Crystal & System & Method & Voronoi atomic spin population ρ [electrons] \\
\hline
alpha-quartz silica & Ge–N complex (Ge(Si)–N(O)), charge 0, spin 1/2, about C1 symmetry, nucleus: Si with 3 O at 1.60 to 1.61 Å and 1 N at 1.71 Å, 1.71 Å from the atom with the most spin & DD-PBE0 on HSE06 geometries & 0.008 \\
silicon-I & Zn–Fe complex (Zn(Si)–Feᵢ), charge -1, spin 3/2, about C3v symmetry, nucleus: Fe with 1 Zn at 2.46 Å and 9 Si at 2.46 to 2.81 Å, part of the defect and with the most spin & DD-PBE0 on HSE06 geometries & 2.571 \\